Simulation summary

## In2Mg6Zn (P-62m), neutral Mg vacancy defect (VMg) (12-fold site), 27-atom cell
vdW-DF2 results
average DOS within approximately ±0.4 eV of the Fermi level: 0.407 states/eV per atom

## In3Te3Y10 (P-62m)
r2SCAN meta-GGA results
average DOS within approximately ±0.4 eV of the Fermi level: 0.702 states/eV per atom

## CuGe2Pt3Sc3 (P31m), substitutional Zr on the Sc site (ZrSc), 1 in 9
r2SCAN+SOC results
average DOS within approximately ±0.4 eV of the Fermi level: 0.505 states/eV per atom

## Ag2Au3In3 (C2/m), neutral Au-on-In antisite (AuIn) (next to 3 Ag, 5 Au and 2 In), 24-atom cell
r2SCAN+SOC results
average DOS within approximately ±0.4 eV of the Fermi level: 0.310 states/eV per atom

## TaGe2 (P6222), Ni substituting for Ge (site 2 of 2), 5.56% Ni
OFR2 results
average DOS within approximately ±0.4 eV of the Fermi level: 0.342 states/eV per atom

## GeSi2Sn (Pmm2), substitutional As on the Sn site (AsSn) (next to 2 Ge and 2 Sn), 1 in 8
optPBE-vdW results
average DOS within approximately ±0.4 eV of the Fermi level: 0.171 states/eV per atom

## Se6TaZr2, 2D sheet
DFT (PBEsol) results
average DOS within approximately ±0.4 eV of the Fermi level: 0.357 states/eV per atom

## AgSiSr (P63/mmc), substitutional Ba on the Sr site (BaSr), 1 in 8
r2SCAN meta-GGA results
average DOS within approximately ±0.4 eV of the Fermi level: 0.669 states/eV per atom

## Ga2InLa3Pt3 (Amm2)
r2SCAN meta-GGA results
average DOS within approximately ±0.4 eV of the Fermi level: 0.614 states/eV per atom
GH: 24.37 GPa
Hill-averaged Young's modulus: 66.98 GPa
polycrystalline Poisson's ratio ν (Hill average): 0.374
longitudinal sound speed in the polycrystalline material: 3.433 km/s
vt (polycrystal): 1.538 km/s

## Ag3Ca4Mg (P4/mmm), substitutional Li on the Ag site (LiAg) (site 2 of 3), 1 in 12
vdW-DF2 results
average DOS within approximately ±0.4 eV of the Fermi level: 0.766 states/eV per atom

## L10 RhV
MVS results
average DOS within approximately ±0.4 eV of the Fermi level: 1.039 states/eV per atom

## Mg6NSb2 (Fm-3m)
DFT-LDA results
average DOS within approximately ±0.4 eV of the Fermi level: 0.415 states/eV per atom